compound & space group & system & method & remark & result \\
\hline
cubic perovskite BaRuO3 & Pm-3m & - & PBEsol & - & density of electronic states g(E) within roughly 0.4 eV on either side of the Fermi level 0.644 states/eV per atom; spin polarization near the Fermi level 0.31 %; maximum atom-resolved spin moment 0.995 Bohr magnetons \\
orthorhombic PbCdS2 & Pmn21 & - & PET-MAD-S 1.6 (machine-learned potential) & - & V/N 25 Å³ per atom \\
tetragonal ordered InAs0.4Sb0.6 & I-4m2 & - & PET-OMAD-S (machine-learned potential) & - & K_0 46 GPa \\
C15 NbCr2 & Fd-3m & W substituting for Nb, 1 in 8 & RPBE & doubtful: it includes the strain energy of another functional's geometry & substitutional energy 0.4 eV \\
TaV2W3 & Cmmm & (010) surface, 8.9 Å film & LDA & - & surface energy σ 3.1 J m⁻² \\
monoclinic ordered W0.5Mo0.5(0 0 1) surface & P21/m & film thickness 15.6 Å & MACE-MPA-0 (machine-learned potential) & - & surface energy σ 3.2 J m⁻² \\
trigonal NaLiAl2S4 & P3m1 & - & PBE & - & lattice constant a 3.844 Å; c-axis length 13.79 Å; mass per unit volume 1.996 g/cm3; average distance from each atom to its closest neighbor 2.281 Å; minimum interatomic distance 2.115 Å \\
Sn2Si3C2Ge3 & R3m & - & LDA & - & wavenumber of the lowest-lying optical phonon at the Brillouin zone centre (negative if imaginary) 31.29 cm-1 \\